Formula	Case	Method	Remark	Result
the reaction Al(CH3)* → Al* + CH3* on Al-terminated NiAl(100)	-	harmonic transition-state theory on r2SCAN+rVV10//rev-vdW-DF2	the same calculation in rev-vdW-DF2 missed its lab check on barriers; only an estimate, as no saddle converged	log10 kf(200 °C) in s⁻¹ 3.0; log10 kf(300 °C) in s⁻¹ 4.5; log10 kf(400 °C) in s⁻¹ 5.5; log10 of the reverse rate constant in s⁻¹ at 300 °C, per site at unit coverages 2.6
surface Ni(CH2CHCH2)2 splitting into Ni(CH2CHCH2) and CH2CHCH2, all adsorbed, on Ni/Si-terminated NiSi(111) precovered with 5.2 Cl per nm²	supercell area of 1.16 nm²	harmonic transition-state theory on r2SCAN+rVV10//rev-vdW-DF2	the same calculation in rev-vdW-DF2 missed its lab check on clean surfaces' barriers; the layer rearranges into a higher form than its reference, and a lower one may exist; the search may have missed a lower arrangement of the layer; may be too fast, as any rise to the separated fragments isn't counted	log10 kf(200 °C) in s⁻¹ 11.4; log10 kf(300 °C) in s⁻¹ 11.7; log10 kf(400 °C) in s⁻¹ 11.9; log10 of the reactive sticking coefficient at 300 °C, neglecting site blocking by the layer 0.0
reaction TiCpCl3* → TiCl3* + (Cp)* on Si-terminated C54-TiSi2(111) precovered with 3.7 N(CH3)2 per nm²	supercell area of 1.36 nm²	harmonic transition-state theory on rev-vdW-DF2	this method missed its lab check on clean surfaces' barriers; the surface itself rearranges; the layer rearranges into a higher form than its reference, and a lower one may exist; a lower path may have been missed; only an estimate, as no saddle converged; may be too fast, as any rise to the separated fragments isn't counted	log10 kf(200 °C) in s⁻¹ -21.9; log10 kf(300 °C) in s⁻¹ -15.8; log10 kf(400 °C) in s⁻¹ -11.5; log10 of the reactive sticking coefficient at 300 °C, neglecting site blocking by the layer -27.3
adsorbed SiH2Cl2 → adsorbed SiHCl2 + adsorbed H on Co/Si-terminated CoSi(100) bearing 0.6 iPr-dad ligands per nm²	1.56 nm² cell, iPr-dad: 1,4-diisopropyl-1,4-diazabutadiene	harmonic transition-state theory on RPBE//rev-vdW-DF2	an adsorbed state may be short-lived	log10 kf(200 °C) in s⁻¹ 9.5; log10 kf(300 °C) in s⁻¹ 10.2; log10 kf(400 °C) in s⁻¹ 10.7
SiI4(ads) → SiI3(ads) + I(ads) on clean Si-terminated ZrSi2(021), axes c < a < b	-	harmonic transition-state theory on optB88-vdW//rev-vdW-DF2	the same calculation in rev-vdW-DF2 missed its lab check on barriers; it probably has a faster way to split	log10 kf(200 °C) in s⁻¹ 11.1; log10 kf(300 °C) in s⁻¹ 11.4; log10 kf(400 °C) in s⁻¹ 11.6; log10 of the reverse rate constant in s⁻¹ at 300 °C, per site at unit coverages 1.2
reaction Ru(EtCp)(dmpd)* → Ru(EtCp)* + dmpd* on Ru(0001) precovered with 3.8 NH per nm²	1.59 nm² cell, dmpd: 2,4-dimethylpentadienyl	harmonic transition-state theory on r2SCAN+rVV10//rev-vdW-DF2	the same calculation in rev-vdW-DF2 missed its lab check on clean surfaces' barriers; the barrier may be too high, as the path starts above the reactants' lowest state; the path may rise further; only an estimate, as no saddle converged; may be too fast, as any rise to the separated fragments isn't counted	log10 kf(200 °C) in s⁻¹ -2.2; log10 kf(300 °C) in s⁻¹ 0.4; log10 kf(400 °C) in s⁻¹ 2.2; log10 of the reactive sticking coefficient at 300 °C, neglecting site blocking by the layer -6.8
reaction Hf(MeCp)(NH3)* → Hf(NH3)* + (MeCp)* on Hf/N-terminated HfN(100)	-	harmonic transition-state theory on rev-vdW-DF2	this method missed its lab check on barriers; the saddle has no imaginary mode on a rigid slab; DFT didn't follow the whole path	log10 kf(200 °C) in s⁻¹ -0.7; log10 kf(300 °C) in s⁻¹ 1.7; log10 kf(400 °C) in s⁻¹ 3.4; log10 of the reverse rate constant in s⁻¹ at 300 °C, per site at unit coverages 8.3
step OH* → H* + O* on the Si-terminated Mo3Si(110) surface with an O precoverage of 17.7 nm⁻²	supercell area of 1.35 nm²	harmonic transition-state theory on r2SCAN+rVV10//rev-vdW-DF2	the same calculation in rev-vdW-DF2 missed its lab check on clean surfaces' barriers; the surface itself rearranges; the layer rearranges into a lower form than its reference; the layer has a lower arrangement that the search missed; the barrier may be too high, as the path starts above the reactants' lowest state; counts from the reactant's rearranged layer; the top may be too high, as its layer is in a higher form than the reactant's; may include a further rebuilding of the surface; may be too fast, as any rise to the separated fragments isn't counted	log10 kf(200 °C) in s⁻¹ -16.9; log10 kf(300 °C) in s⁻¹ -11.8; log10 kf(400 °C) in s⁻¹ -8.2
transfer of one oxygen atom from HCHO* to the surface, leaving CH2*, on Mo(110) initially covered with 2.3 Cp rings/nm²	supercell area of 1.75 nm²	harmonic transition-state theory on RPBE//rev-vdW-DF2	-	log10 kf(200 °C) in s⁻¹ 8.2; log10 kf(300 °C) in s⁻¹ 9.1; log10 kf(400 °C) in s⁻¹ 9.7; log10 of the reverse rate constant in s⁻¹ at 300 °C, per site at unit coverages -4.5
SiClI3* → SiClI2* + I* on Co/Si-terminated CoSi2(110)	-	harmonic transition-state theory on rev-vdW-DF2	this method missed its lab check on barriers	log10 kf(200 °C) in s⁻¹ 12.3; log10 kf(300 °C) in s⁻¹ 12.4; log10 kf(400 °C) in s⁻¹ 12.5; log10 of the reverse rate constant in s⁻¹ at 300 °C, per site at unit coverages -1.0; log10 of the reaction probability per gas-surface collision at 300 °C 0.0
reaction Ir(EtCp)(chd)* → Ir(chd)* + (EtCp)* on Ir(111) precovered with 5.6 CO per nm²	1.61 nm² cell, chd: 1,3-cyclohexadiene	harmonic transition-state theory on optB88-vdW//rev-vdW-DF2	the same calculation in rev-vdW-DF2 missed its lab check on clean surfaces' barriers; DFT didn't follow the whole path; the saddle is mainly another motion than the bond's breaking; may be too fast, as any rise to the separated fragments isn't counted	log10 kf(200 °C) in s⁻¹ 3.4; log10 kf(300 °C) in s⁻¹ 4.7; log10 kf(400 °C) in s⁻¹ 5.6
reaction Ti(CH3CH(CH3)O)4* → Ti(CH3CH(CH3)O)3* + CH3CH(CH3)O* on Si/Ti-terminated Ti5Si3(0001)	-	harmonic transition-state theory on RPBE//rev-vdW-DF2	the program warned about an electronic state	log10 kf(200 °C) in s⁻¹ 6.2; log10 kf(300 °C) in s⁻¹ 7.4; log10 kf(400 °C) in s⁻¹ 8.2; log10 of the reverse rate constant in s⁻¹ at 300 °C, per site at unit coverages -4.5; log10 of the reaction probability per gas-surface collision at 300 °C -7.6
CH3O* → CH3* + O* on Al/Ru-terminated RuAl(110)	-	harmonic transition-state theory on r2SCAN+rVV10//rev-vdW-DF2	the same calculation in rev-vdW-DF2 missed its lab check on barriers; the slab's lower magnetic state isn't used	log10 kf(200 °C) in s⁻¹ 1.5; log10 kf(300 °C) in s⁻¹ 3.4; log10 kf(400 °C) in s⁻¹ 4.7; log10 of the reverse rate constant in s⁻¹ at 300 °C, per site at unit coverages -4.8
reaction CHCHCCH* + O* → CHCCHC* + OH* on the Rh(100) surface	-	harmonic transition-state theory on RPBE//rev-vdW-DF2	-	log10 of the site-normalized forward rate constant in s⁻¹ at unit coverages, 200 °C 1.2; log10 of the site-normalized forward rate constant in s⁻¹ at unit coverages, 300 °C 3.2; log10 of the site-normalized forward rate constant in s⁻¹ at unit coverages, 400 °C 4.7; log10 of the reverse rate constant in s⁻¹ at 300 °C, per site at unit coverages 3.0
loss of F from RhF6* giving RhF5* + F* on Si-terminated MnP-type RhSi(011), axes b < a < c, pre-dosed with 12.6 Si per nm²	supercell area of 1.58 nm²	harmonic transition-state theory on r2SCAN+rVV10//rev-vdW-DF2	the same calculation in rev-vdW-DF2 missed its lab check on clean surfaces' barriers; the surface itself rearranges; the layer rearranges into a higher form than its reference, and a lower one may exist; an adsorbed state may be short-lived; it may split as it lands; the search may have missed a lower arrangement of the layer; no saddle was found on the path; may be too fast, as any rise to the separated fragments isn't counted; further bonds break past the saddle	log10 kf(200 °C) in s⁻¹ 12.9; log10 kf(300 °C) in s⁻¹ 13.0; log10 kf(400 °C) in s⁻¹ 13.1
reaction Mo((CH3)3CN)2(NH3)* = Mo((CH3)3CN)2* + NH3* on the β-Mo2N(001) surface terminated by Mo/N	-	harmonic transition-state theory on RPBE//rev-vdW-DF2	the program warned about an electronic state	log10 kf(200 °C) in s⁻¹ 11.1; log10 kf(300 °C) in s⁻¹ 11.6; log10 kf(400 °C) in s⁻¹ 12.0; log10 of the reverse rate constant in s⁻¹ at 300 °C, per site at unit coverages 5.9
reaction Sc(Me-amd)2* + H* → Sc(Me-amd)* + HMe-amd* on Sc/Si-terminated ScSi(010) (axes c < a < b)	HMe-amd: N,N'-dimethylacetamidine, Me-amd: N,N'-dimethylacetamidinate	harmonic transition-state theory on optB88-vdW//rev-vdW-DF2	the same calculation in rev-vdW-DF2 missed its lab check on barriers; the saddle is only one stage's, and another may be higher; DFT didn't follow the whole path	log10 of the site-normalized forward rate constant in s⁻¹ at unit coverages, 200 °C -19.7; log10 of the site-normalized forward rate constant in s⁻¹ at unit coverages, 300 °C -14.0; log10 of the site-normalized forward rate constant in s⁻¹ at unit coverages, 400 °C -10.0; log10 of the reverse rate constant in s⁻¹ at 300 °C, per site at unit coverages 10.0
SiH2I2* → SiH2I* + I* on Ni-precovered, Si-terminated NiSi2(111) (15.6 Ni/nm²)	supercell area of 1.15 nm²	harmonic transition-state theory on optB88-vdW//rev-vdW-DF2	the same calculation in rev-vdW-DF2 missed its lab check on clean surfaces' barriers; an adsorbed state may be short-lived; it may split as it lands	log10 kf(200 °C) in s⁻¹ 11.8; log10 kf(300 °C) in s⁻¹ 11.9; log10 kf(400 °C) in s⁻¹ 12.0
SiHI2–H bond-breaking step SiH2I2* → SiHI2* + H* on Si-terminated TaSi2(10-12) with 7.9 CH3 nm⁻² preadsorbed	supercell area of 1.53 nm²	harmonic transition-state theory on optB88-vdW//rev-vdW-DF2	the same calculation in rev-vdW-DF2 missed its lab check on clean surfaces' barriers; the surface itself rearranges; an adsorbed state may be short-lived; it may split as it lands; the layer has a lower arrangement that the search missed; the saddle is mainly another motion than the bond's breaking	log10 kf(200 °C) in s⁻¹ 5.5; log10 kf(300 °C) in s⁻¹ 6.8; log10 kf(400 °C) in s⁻¹ 7.6
the reaction MoF2* → MoF* + F* on Si-terminated Mo5Si3(110)	-	harmonic transition-state theory on RPBE//rev-vdW-DF2	no saddle, as the path falls straight to the products	log10 kf(200 °C) in s⁻¹ 12.4; log10 kf(300 °C) in s⁻¹ 12.4; log10 kf(400 °C) in s⁻¹ 12.5; log10 of the reverse rate constant in s⁻¹ at 300 °C, per site at unit coverages 6.9
reaction Ti(CH3)2(NH3)Cp2* → Ti(CH3)(NH3)Cp2* + CH3* on N/Ti-terminated TiN(100)	-	harmonic transition-state theory on optB88-vdW//rev-vdW-DF2	the same calculation in rev-vdW-DF2 missed its lab check on barriers	log10 kf(200 °C) in s⁻¹ 7.5; log10 kf(300 °C) in s⁻¹ 8.6; log10 kf(400 °C) in s⁻¹ 9.3; log10 of the reverse rate constant in s⁻¹ at 300 °C, per site at unit coverages 6.2
reaction AlCl3* → AlCl2* + Cl* on Al-terminated θ-CuAl2(001) precovered with 2.2 hfac per nm²	1.83 nm² cell, hfac: hexafluoroacetylacetonate	harmonic transition-state theory on rev-vdW-DF2	this method missed its lab check on clean surfaces' barriers; the layer rearranges into a lower form than its reference; the surface itself rearranges; counts from the reactant's rearranged layer; the search may have missed a lower arrangement of the layer; may be too fast, as any rise to the separated fragments isn't counted	log10 kf(200 °C) in s⁻¹ 9.1; log10 kf(300 °C) in s⁻¹ 9.8; log10 kf(400 °C) in s⁻¹ 10.2
the reaction SiBrN(CH3)2* → SiN(CH3)2* + Br* on Mo/Si-terminated tetragonal MoSi2(110)	-	harmonic transition-state theory on r2SCAN+rVV10//rev-vdW-DF2	the same calculation in rev-vdW-DF2 missed its lab check on barriers; the saddle has no imaginary mode on a rigid slab	log10 kf(200 °C) in s⁻¹ 8.0; log10 kf(300 °C) in s⁻¹ 9.1; log10 kf(400 °C) in s⁻¹ 9.8; log10 of the reverse rate constant in s⁻¹ at 300 °C, per site at unit coverages 8.4
SiH3SiHSiH3–H bond-breaking step Si3H8* → SiH3SiHSiH3* + H* on Si-terminated NbSi2(10-12) with 7.8 CH3O nm⁻² preadsorbed	supercell area of 1.53 nm²	harmonic transition-state theory on optB88-vdW//rev-vdW-DF2	the same calculation in rev-vdW-DF2 missed its lab check on clean surfaces' barriers; the surface itself rearranges; an adsorbed state may be short-lived; it may split as it lands; the barrier may be too low, as DFT didn't follow the whole path	log10 kf(200 °C) in s⁻¹ -8.0; log10 kf(300 °C) in s⁻¹ -4.6; log10 kf(400 °C) in s⁻¹ -2.2